Calculated properties

Formula & System & Method & Remark & Segregation energy from an interstitial site in bulk NiSi2 (negative if bound) (most stable site) [eV] \\
\hline
interstitial F at the Σ11 (113)[1-10] symmetric tilt grain boundary in fluorite NiSi$_2$ & one solute atom per 0.72 nm² & GGA-PBEsol & not checked against measurements & -1.95 \\